First-principles data

According to r2SCAN with semicore states, a Ga atom (bonded to 4 O at 1.82 to 1.90 Å) in a-InGaZnO4 (cooling rate 270 K/ps) (sample 8, generated by quenching, no defect introduced) (remark: such values missed their lab check; a learned potential made the glass) has a ⁷¹Ga C_Q of -19.5 MHz.